Simulation summary

Task: estimate the r²SCAN result for cleavage fracture along a (0001) sheet of H_i defects in silicon carbide [P6_3mc] (4H stacking, 2 H per primitive (1×1) surface cell (24.4 per nm²), neutral supercell, separated between atomic planes initially 1.89 Å apart, one half ending in Si and the other in C) (remark: not checked against measurements; the guests by themselves already part the crystal).
Answer: peak traction (in rigid separation) 0.35 GPa and relative change in the peak traction (from the pure crystal's) -99.4 %